Calculated properties

At the HSE12s level, GeSiC [P3m1, No. 156] (at 6 GPa) shows an electronic DOS in a window of about ±0.2 eV centered on the Fermi energy of 0.150 states/eV per atom.

At the GGA-PBEsol level, TaCo2Al [Fm-3m] (-2.25% uniaxial strain along [110], other dimensions held) shows a net spin moment of 0.48 μB/atom. As measured, unstrained TaCo2Al (L2_1, Fm-3m) has a saturation moment per atom of 0.375 μB.

At the vdW-DF-cx level, CoPt2Pd [P-1, No. 2] shows a calculated bandgap of 0.00 eV.

According to HSE, ordered In0.2Al0.8As0.4Sb0.6 [Cm, No. 8] (+1% uniaxial strain along [010]) has a maximum first-shell In–neighbour separation r_max of 2.796 Å and an average transverse strain of -0.254 %.

According to DD-RSH-CAM, body-centered cubic SeF6 has a calculated minimum direct band gap of 13.09 eV.

According to r2SCAN+D3(BJ), ZrSe3 [P21/m, No. 11] (+3% biaxial strain in the (001) plane) has a strain energy per atom of 15.81 meV atom⁻¹ and a ⟨σ∥⟩ (tension positive) of 3.345 GPa.

According to r²SCAN, GaGeP [P3m1, No. 156] (+3% shear strain between [0001] and [11-20]) has a strain energy per atom of 3.008 meV atom⁻¹ and a shearing stress (τ) of 1.520 GPa.

According to r²SCAN, Ba2Bi3 [Immm, No. 71] (+2% biaxial strain in the (001) plane, other dimensions held) has a lowest q = 0 optical phonon frequency ν_opt (minus sign if imaginary) of 42.64 cm⁻¹.